Simulation summary

formula, symmetry, system, functional, remark, result
monoclinic Cd2MgSTe2, No. 8, "Se_Te defect (next to 2 Cd and 2 Mg), 1 of 12 replaced", DFT-HSE06, doubtful: it includes the strain energy of another functional's geometry, ΔE_sub -0.52 eV
TiGeO4, -, "(100) slab, film thickness ~9 Å, plane indexed on the ordered lattice, Nb replacing the outermost Ti atoms", HSE12s+SOC, -, calculated energy band gap 0.00 eV
InSb5Se4Te5, Cm, -, DFT (LDA), doubtful: the gap is so narrow that the bands may be inverted, hole effective mass (harmonic mean over directions) 0.566 m_e
monoclinic TiS2I2, No. 12, "two-dimensional crystal, 1 layer thick", r²SCAN+D3(BJ), -, ionization energy 6.07 eV